Calculated properties

amorphous InGaZnO4 (a-InGaZnO4), Ga atom (bonded to 4 O; 3.92 Å from the defect) at interstitial H (charge -1; as a hydroxyl; nearest metals Zn at 2.3 Å, Ga at 2.5 Å, Zn at 2.8 Å, Ga at 2.9 Å and Ga at 3.2 Å); LAK on r2SCAN geometries (remark: such values missed their lab check; a learned potential made the glass; it may ionize in a larger cell; metals trap two of the electrons, and in HSE06 such forms are almost never as stable as charge +1; includes a lasting rearrangement of the glass); quadrupole coupling C_Q of ⁷¹Ga 20.2 MHz